Calculated properties

We ran r2SCAN molecular dynamics on the recoil ejection of Mg from the surface of clean MgO(100) surface (single recoil event of 12.64 eV, Mg knocked outward at 0° to the surface normal, starting 0.04 Å below the highest atom, 5 Mg-O bonds to the substrate, 1.41 nm² supercell at 0 K) and found that its normal translational energy En of Mg at time 5.45 fs is 11.71 eV, its normal translational energy En of Mg at time 11.26 fs is 9.57 eV, its normal translational energy En of Mg at time 16.7 fs is 7.25 eV, its normal translational energy En of Mg at time 24.54 fs is 4.43 eV, its normal translational energy En of Mg at time 34.73 fs is 2.63 eV and its normal translational energy En of Mg at time 45.5 fs is 1.66 eV.